[r2SCAN-D4//ωB97X-D3(BJ)] HfH₃Cl + AlH₃ → HfH₄ + AlH₂Cl (gas-phase ligand exchange) (remark: not checked against measurements): ΔH of reaction at 298 K = 62.8 kJ mol⁻¹